{"compound": "FrPbI3", "space_group": "Cmcm", "system": "temperature: 200, mass of: Fr, mass: 132.9", "method": "Boltzmann equation in r2SCAN+rVV10, with Fr's mass set to 132.9", "orientation-averaged phonon thermal conductivity at 200 K from the Boltzmann transport equation using r²SCAN and a modified mass for one element [W/mK]": 0.71, "lattice thermal conductivity along the most conductive direction at 200 K (BTE, r2SCAN, atomic mass of one element changed) [W/mK]": 0.94, "smallest principal component of the lattice thermal conductivity tensor at 200 K from the Boltzmann transport equation with r²SCAN and a modified mass for one element [W/mK]": 0.44, "r2SCAN-BTE phonon thermal conductivity anisotropy factor (highest/lowest direction) at 200 K after changing the atomic mass of one element": 2.12, "orientationally averaged lattice thermal conductivity κ_l at 200 K with monoisotopic elements and mass substitution on one species (Peierls–Boltzmann equation, r2SCAN) [W/mK]": 0.71, "average phonon linewidth-to-frequency ratio at 200 K from the r2SCAN Boltzmann transport equation with the mass of one element modified [%]": 3.7}
{"compound": "La2CuTiO6", "space_group": "P21/c, #14", "method": "r2SCAN", "cell volume per atom [A^3/atom]": 12.3}
{"compound": "CsLu5Se8", "space_group": "Immm, #71", "method": "HSE06", "calculated smallest valence-to-conduction band separation at the same k-point [eV]": 2.42}
{"compound": "Cr2Ru2C", "space_group": "P63/mmc, #194", "method": "r2SCAN", "net magnetization [μB per atom]": 0.00}
{"compound": "Ba2CoTaSe6", "space_group": "Pnnm, #58", "method": "r2SCAN+rVV10", "cell volume per atom [A^3/atom]": 24.9}
{"compound": "Y3O4Br", "space_group": "Cmcm, #63", "method": "HSE06", "calculated bandgap [eV]": 5.82}
{"compound": "RbFeO2", "space_group": "I-42d, #122", "method": "PBE", "volumetric mass density [g/cc]": 4.17, "ΔE vs. competing phases [meV/atom]": -124, "cohesive energy (E_coh) [eV atom⁻¹]": 4.49}
{"compound": "CdNiTc2O6", "space_group": "Pc, #7", "method": "r2SCAN+U", "largest site-resolved magnetic moment [μ_B]": 1.66, "spontaneous magnetization [T]": 0.00, "energy advantage of parallel spin alignment over the best alternative arrangement [meV per magnetic atom]": -136}
{"compound": "NpPd2Ge2", "space_group": "P21/m", "method": "r2SCAN", "enthalpy of formation [eV atom⁻¹]": -0.70}
{"compound": "Na2GeOSe2", "space_group": "Cmc21, #36", "method": "r2SCANh", "cell volume per atom [A^3/atom]": 22.9}
{"compound": "Cs2NaNiF6", "space_group": "C2/m, #12", "method": "r2SCAN+U", "cell volume per atom [A^3/atom]": 16.7}
{"compound": "Sr3Ti2Nb4O11", "space_group": "P4/mmm, #123", "method": "r2SCAN", "enthalpy of formation [eV atom⁻¹]": -2.86}
{"compound": "LaBiS3", "space_group": "Pnma, #62", "method": "PBE", "volumetric mass density [g/cc]": 5.79, "ΔE vs. competing phases [meV/atom]": 18}
{"compound": "GdPaAs2", "space_group": "P4/mmm, #123", "method": "r2SCAN", "enthalpy of formation [eV atom⁻¹]": -1.47}
{"compound": "Gd5Bi3", "space_group": "P63/mcm, #193", "method": "r2SCAN+rVV10", "volumetric mass density [g/cc]": 9.86, "total density of states (TDOS) at E_F [per eV per atom]": 0.47}
{"compound": "NaBeAs", "space_group": "P4/nmm, #129", "method": "r2SCAN+rVV10", "enthalpy of formation [eV atom⁻¹]": -0.51}
{"compound": "MnGeO4", "space_group": "P21/c, #14", "method": "r2SCAN+U", "calculated smallest valence-to-conduction band separation at the same k-point [eV]": 1.47}
{"compound": "TlMoF4", "space_group": "C2, #5", "method": "r2SCAN", "cell volume per atom [A^3/atom]": 17.9}
{"compound": "CaMg2N2", "space_group": "P-3m1, #164", "method": "the RPA on the volume (on PBEsol's orbitals)", "equilibrium volume V_0 within the random phase approximation (RPA) [A^3/atom]": 13.22}
{"compound": "MnF4", "space_group": "I4/mmm, #139", "method": "r2SCAN", "volumetric mass density [g/cc]": 3.77, "cohesive energy (E_coh) [eV atom⁻¹]": 3.81}
{"compound": "MnTiBr5", "space_group": "P2/c", "method": "r2SCAN+U+rVV10", "volumetric mass density [g/cc]": 4.26, "ΔE vs. competing phases [meV/atom]": 7}
{"compound": "LiSc2NbC2", "space_group": "P63/mmc, #194", "method": "r2SCAN", "volumetric mass density [g/cc]": 3.64, "ΔE vs. competing phases [meV/atom]": 55, "total density of states (TDOS) at E_F [per eV per atom]": 0.56}
{"compound": "RuSi2P4", "space_group": "P1, #1", "method": "r2SCAN", "volumetric mass density [g/cc]": 4.09, "cohesive energy (E_coh) [eV atom⁻¹]": 4.61}
{"compound": "Pb2PdBr6", "space_group": "P21/c", "method": "r2SCAN+rVV10", "ΔE for Br(s) release [eV atom⁻¹]": 0.60, "first-stage gravimetric bromine release capacity [%]": 16.0}
{"compound": "Ba3Ti2O6(O2)", "space_group": "Cm, #8", "method": "r2SCAN", "cell volume per atom [A^3/atom]": 14.6}
{"compound": "ThCl3", "space_group": "P63/mcm, #193", "method": "r2SCAN+rVV10", "cell volume per atom [A^3/atom]": 30.8}
{"compound": "monoclinic CaSi2O5", "method": "PBE", "volumetric mass density [g/cc]": 3.53, "ΔE vs. competing phases [meV/atom]": 96, "cohesive energy (E_coh) [eV atom⁻¹]": 6.16}
{"compound": "ZrMn2P2", "space_group": "I4/mmm, #139", "method": "r2SCAN", "cell volume per atom [A^3/atom]": 13.6}
{"compound": "Na2ZrCl6", "space_group": "Pnnm", "method": "PBE", "calculated bandgap [eV]": 3.52}
{"compound": "Rb2MnCl4F2", "space_group": "I4/mmm, #139", "method": "r2SCAN+rVV10", "net magnetization [μB per atom]": 0.00}
{"compound": "LiMn2F7", "space_group": "C2/c, #15", "method": "r2SCAN+U", "enthalpy of formation [eV atom⁻¹]": -2.87}
{"compound": "Hf2Nb3BC4", "space_group": "Cmcm, #63", "method": "r2SCAN", "cell volume per atom [A^3/atom]": 11.8}